With G0W0@ωB97X-D3(BJ)//ωB97X-D3(BJ), we obtain for gaseous GeMe(NH2)2 (name: diamido(methyl)germanium) (remark: not checked against measurements) a binding energy of occupied level 7 (counted from the highest, with levels of like energy grouped) of 11.8 eV, a binding energy of occupied level 8 (counted from the highest, with levels of like energy grouped) of 13.0 eV, a binding energy of occupied level 9 (counted from the highest, with levels of like energy grouped) of 14.3 eV, a binding energy of occupied level 10 (counted from the highest, with levels of like energy grouped) of 16.1 eV, a binding energy of occupied level 11 (counted from the highest, with levels of like energy grouped) of 16.4 eV and a binding energy of occupied level 12 (counted from the highest, with levels of like energy grouped) of 16.9 eV.
Calculations on gaseous MoF4Cl (name: chlorotetrafluoromolybdenum) with G0W0@ωB97X-D3(BJ)//ωB97X-D3(BJ) (remark: not checked against measurements) yield a binding energy of occupied level 7 (counted from the highest, with levels of like energy grouped) of 14.9 eV, a binding energy of occupied level 8 (counted from the highest, with levels of like energy grouped) of 15.0 eV, a binding energy of occupied level 9 (counted from the highest, with levels of like energy grouped) of 15.0 eV, a binding energy of occupied level 10 (counted from the highest, with levels of like energy grouped) of 15.5 eV, a binding energy of occupied level 11 (counted from the highest, with levels of like energy grouped) of 16.0 eV and a binding energy of occupied level 12 (counted from the highest, with levels of like energy grouped) of 16.7 eV.